With r2SCAN+U, we obtain for triclinic BaCuO4 [P-1, no. 2] a net magnetization of 0.00 Bohr magnetons per atom.
With r2SCAN+rVV10, we obtain for orthorhombic In2Pt2Sc [Pmmn, no. 59] a net magnetization of 0.00 Bohr magnetons per atom.
With r2SCAN+rVV10, we obtain for Sr2N [R-3m] a net magnetization of 0.00 Bohr magnetons per atom.
Calculations on orthorhombic SnCaSr [Pnma, no. 62] with r2SCAN+rVV10 yield a net magnetization of 0.00 Bohr magnetons per atom.
Calculations on Ti6Re5Sn [Immm] with r2SCAN meta-GGA yield a net magnetization of 0.00 Bohr magnetons per atom.
Calculations on orthorhombic GeSeS [I2_12_12_1, no. 24] with r2SCANh yield a net magnetization of 0.00 Bohr magnetons per atom.
Calculations on Pt3Bi2Se2 [I213] with DFT (PBEsol) yield a net magnetization of 0.00 Bohr magnetons per atom.
With r2SCANh, we obtain for 2H-AlCuO2 [P6_3/mmc, no. 194] a net magnetization of 0.00 Bohr magnetons per atom.
Calculations on orthorhombic SrTlCl3 [Cmcm, no. 63] with r2SCAN+rVV10 yield a net magnetization of 0.00 Bohr magnetons per atom.
With r2SCAN+rVV10, we obtain for orthorhombic ZnCu2SiTe2Se2 [Fmm2, no. 42] a net magnetization of 0.00 Bohr magnetons per atom.
With r2SCAN meta-GGA, we obtain for C15 Mg2La a net magnetization of 0.00 Bohr magnetons per atom.
Calculations on tetragonal In4SbTe3 [I4/mmm, no. 139] with r2SCAN meta-GGA yield a net magnetization of 0.00 Bohr magnetons per atom.
With r2SCAN meta-GGA, we obtain for rhombohedral Ca2PI [R-3m, no. 166] a net magnetization of 0.00 Bohr magnetons per atom.
Calculations on Zn3MnS4 [P3m1] with r2SCAN+rVV10 yield a net magnetization of 0.00 Bohr magnetons per atom.
Calculations on PrAuSb2 [P4/nmm] with optB86b-vdW (remark: 4f moments left out) yield a net magnetization of 0.00 Bohr magnetons per atom.
Calculations on tetragonal Ir3NiSi2 [P-4m2, no. 115] with r2SCAN meta-GGA yield a net magnetization of 0.00 Bohr magnetons per atom.